Q: What does HSE06 hybrid DFT give for tetragonal InAlCl4 (I41/a, tetragonal)?
A: The calculated band gap is 4.91 eV.